Calculated properties

Crystal, Symmetry, System, Functional, Remark, Result, measured
Ge3Hf3N8, Pm, -, DFT-PBE, doubtful, hole conductivity effective mass (directional harmonic mean) 2.530 m0, -
strontium titanium trioxide, Pm-3m, under 20 GPa pressure, DFT-PBEsol, -, a-axis lattice constant 3.782 Å; ρ_calc 5.632 g/cm3; ⟨d_NN⟩ 2.048 Å, "SrTiO3 (Pm-3m) at ambient pressure: density 5110 kg/m³, or 5.11 g/cm³ (298 K); SrTiO3 (cubic perovskite, Pm-3m) at ambient pressure: a = 3.905 Å (bulk)"